First-principles data

According to HSE06, Sr on Hf's site next to W on Hf's site in monoclinic HfO2 (space group P21/c) (remark: the host may rearrange around Sr_Hf–W_Hf(+2); shallow levels aren't counted) has a highest stable charge state of 2 e.